First-principles data

| Formula | Symmetry | Case | experimental value | Functional | Remark | Result |
|---|---|---|---|---|---|---|
| Mg3ZnS3Te | R3m | - | - | r2SCAN+rVV10 | - | energy of formation -1.31 eV per atom |
| rhombohedral ordered Al0.5In0.5S | R-3m | - | - | PBEsol | - | density of states within about 0.2 eV of the Fermi level 0.096 states/eV per atom; shear modulus (Hill average) 25.47 GPa; Young's modulus (Hill average) 67.34 GPa; elastic constant C11 118.6 GPa; elastic constant C12 36.88 GPa; elastic constant C13 34.11 GPa |
| trigonal Sn2SiS2Se4 | P3m1 | - | - | optB88-vdW | - | volume 24.1 Å³ per atom |
| monoclinic InPd2F8 | C2/m | - | - | r2SCAN+rVV10 | - | lattice constant a 8.913 Å; lattice constant b 6.846 Å; lattice constant c 4.870 Å; density 5.470 g/cm³; mean distance to the nearest neighbour 1.970 Å; β of the conventional cell 101.5 ° |
| orthorhombic Ga2AlZn3Ir6 | Immm | - | - | r2SCAN | - | density of states within about 0.4 eV of the Fermi level 0.261 states/eV per atom; highest zone-centre vibration of the computed cell 321.7 cm⁻¹; energy of mixing from Ir2ZnGa and Ir2ZnAl in the Fm-3m structure -1.610 meV/atom |
| cubic IrGe2 | Fm-3m | - | - | MACE-MPA-0 (machine-learned potential) | - | shear modulus (Hill average) 25.61 GPa; Young's modulus (Hill average) 72.69 GPa; elastic constant C11 176.6 GPa; elastic constant C12 136.5 GPa; elastic constant C44 30.14 GPa; Poisson's ratio (Hill average) 0.419 |
| cubic ordered Ba0.5Sr0.5FeS3 | Fm-3m | - | - | PBEsol | - | net moment 0.68 μB per atom |
| Li2BeSnS4 | I-4 | - | - | MACE-MPA-0 (machine-learned potential) | - | shear modulus (Hill average) 22.31 GPa; Young's modulus (Hill average) 57.13 GPa; elastic constant C11 61.91 GPa; elastic constant C12 28.06 GPa; elastic constant C13 37.82 GPa; elastic constant C33 59.49 GPa |
| monoclinic ThAg2Cs2S4 | C2/m | - | - | rev-vdW-DF2 | doubtful | hole mass (harmonic mean over directions) 0.963 m_e |
| tetragonal LuGe2NbO8 | I-4 | - | - | r2SCAN | - | calculated smallest direct gap 3.288 eV |
| hexagonal Ti3YB8 | P6/mmm | - | - | PBEsol | - | volume 9.2 Å³ per atom |
| orthorhombic Zn2MgLa | Amm2 | - | Zn2MgLa (phase not stated): band gap = 0 eV (a metal, no gap) | HSEsol | - | calculated band gap 0.00 eV |
| orthorhombic CuKS | Cmcm | - | - | N12 | - | energy of formation -0.62 eV per atom |
| In2PbGeI4Br2 | Cm | - | - | r2SCAN | - | density 4.973 g/cm³; mean distance to the nearest neighbour 2.999 Å; lattice constant a 15.11 Å; lattice constant b 4.471 Å; lattice constant c 11.99 Å; β of the conventional cell 104.1 ° |
| monoclinic Au3FrS2 | C2/m | - | - | DD-PBE0 | - | calculated band gap 2.85 eV |
| GaScIn2N4 | Cmmm | - | - | r2SCAN | - | volume 11.6 Å³ per atom |
| rhombohedral Ba2NF | R-3m | +2.4% isotropic strain within the (0001) plane | - | r2SCAN+D4 | without LO-TO splitting | top optical phonon 369 cm⁻¹ |
| monoclinic Cd6SSe2Te3 | Pm | - | - | BEEF-vdW | doubtful: it includes the strain energy of another functional's geometry | energy of formation -0.52 eV per atom |
| orthorhombic BiCuRb2 | Cmcm | - | - | PET-OMat-S (machine-learned potential) | - | bulk modulus 14 GPa |
| hexagonal BiIn2Ni3 | P6/mmm | - | - | HISS | - | calculated band gap 0.00 eV |
| LiCa3Ru2Ga6 | R3m | - | - | PET-OMat-S (machine-learned potential) | - | transverse speed of sound in a polycrystal 2.580 km/s; elastic Debye temperature 322.2 K |
| tetragonal Al2BeTe4 | I-4 | - | - | PBEsol | - | elastic constant C33 58.18 GPa; elastic constant C44 30.97 GPa; Poisson's ratio (Hill average) 0.238; longitudinal speed of sound in a polycrystal 3.824 km/s; transverse speed of sound in a polycrystal 2.242 km/s; elastic Debye temperature 243.3 K |
| triclinic Zn4Cd2SeS5 | P1 | +3% axial strain in the [001] direction | - | r2SCAN | without LO-TO splitting | top optical phonon 319 cm⁻¹ |
| triclinic ordered Mg0.5Zn0.5Se0.5S0.5 | P1 | +1.2% isotropic strain within the (001) plane | - | r2SCAN | without LO-TO splitting | top optical phonon 348 cm⁻¹ |